First-principles data

ordered GeSe0.75S0.25 [P-1, #2], Rh_Ge defect, ordered alloy, 2i site coordinated by 1 S and 2 Se, mean distance 2.53 Å | r2SCAN+rVV10 | nearest-neighbour Rh–S distance, charge state +1 2.42 Å | displacement of Rh from the lattice site in charge state +1 0.94 Å | nearest-neighbour Rh–S distance, charge state 0 2.47 Å | displacement of Rh from the lattice site in charge state 0 0.91 Å | nearest-neighbour Rh–Ge distance, charge state -2 2.41 Å | displacement of Rh from the lattice site in charge state -2 0.94 Å